- beta-silicon nitride, starting from the P63 structure: LDA (remark: doubtful: it includes the strain energy of another functional's geometry) relative energy vs. the I4̄3d polymorph -77.16 meV per atom
- phenacite-type germanium(IV) nitride: PBE relative energy vs. the I4̄3d polymorph -60.77 meV per atom